Calculated properties

Formula & Theory & Remark & Result \\
\hline
CsCl-type NdCd(100)/orthorhombic Sr$_2$Nb$_2$O$_7$(010) & r²SCAN+rVV10 & this method failed a lab check: work of separation & work of separation 2.04 J/m² \\
Ru$_3$Hf electrode on amorphous Al$_2$O$_3$ & r²SCAN & a learned potential made the glass & work function of the parted electrode 3.997 eV; unrelaxed work of separation 2.412 J/m² \\
Pb(111) deposited on ZnO(10$\bar{1}$0) & r²SCAN+rVV10 & - & spacing 2.42 Å \\
cubic TiRu(100)/rhombohedral KPrTe$_2$(10$\bar{1}$4) & r²SCAN+rVV10 & this method failed a lab check: work of separation & work of separation 1.66 J/m² \\
cubic ScPd$_3$(110)/orthorhombic MgGeN$_2$(010) & r²SCAN+rVV10 & this method failed a lab check: work of separation & work of separation 2.38 J/m² \\
InAs0.4375P0.5625/In0.3125Ga0.6875As0.4375Sb0.5625 on InAs0.4375P0.5625(001) & HSE06 + spin-orbit coupling & - & electron barrier from the first layer into the second 0.213 eV; hole barrier from the first layer into the second -0.682 eV; calculated first layer's gap 0.876 eV; calculated second layer's gap 0.407 eV \\
Pt(001) deposited on TiO2-terminated SrTiO$_3$(001) & r²SCAN+rVV10 & this method failed a lab check: a work of adhesion's change between two substrates & work of separation 1.53 J/m²; work of adhesion (at most twice the metal's surface energy) 1.53 J/m²; contact angle 113 degrees \\
Amm2 BaTiO3(010) on P21/c LaTaO4(100) & r²SCAN+rVV10 with HSE06 band edges & - & valence offset (film less substrate) 0.22 eV; conduction offset (film less substrate) -1.27 eV \\